Crystal	Case	Theory	Remark	log10(R_Ru(0001)/R_HfO2) for uptake at 150 °C	log10(R_Ru(0001)/R_HfO2) for uptake at 250 °C	log10(R_Ru(0001)/R_HfO2) for uptake at 350 °C
bare Ru(0001) versus amorphous HfO2 with 6.7 OH per nm²	initial uptake of tetrakis(dimethylamido)hafnium with no inhibitor, precursor at 10 Pa	transition-state theory on r²SCAN+rVV10 (no better than guessing on published processes)	this method missed its lab check on sticking probabilities; first steps on ideal surfaces, not a film's selectivity; one patch of a glass that a learned potential made; this approach missed its lab check on selectivity; uptake on Ru(0001) may be too high	0.0	0.0	0.0